DFT results

r2SCAN+rVV10 predicts that C<sub>12</sub>H<sub>9</sub>BrClN<sub>3</sub>O<sub>3</sub> in Cc, monoclinic has an enthalpy of formation of -0.1 eV/atom.
r2SCAN gives Mg<sub>2</sub>Sn<sub>9</sub>Sr<sub>3</sub> in Immm, orthorhombic an enthalpy of formation of -0.3 eV/atom.
r2SCAN+rVV10 predicts that Se<sub>10</sub>Ta<sub>4</sub>W in Cm, monoclinic has an enthalpy of formation of -0.9 eV/atom.
r2SCAN+rVV10 predicts that Br<sub>6</sub>K<sub>3</sub>Na<sub>2</sub>Rb in C2/m, monoclinic has an enthalpy of formation of -1.9 eV/atom.